First-principles data

Q: What does r²SCAN give for the recoil ejection of TiH from the surface of initially bare TiN(100), then modified (added H: 5.6 per nm²) (kick along the outward normal to the group TiH as a whole, which has 4 Ti-N and 1 Ti-H bonds to the surface and whose Ti lies 2.19 Å below the highest atom, 0.71 nm² cell at 0 K)?
A: The mean Bader charge ⟨q_N⟩ of its bonding partners before the recoil is -1.73 e.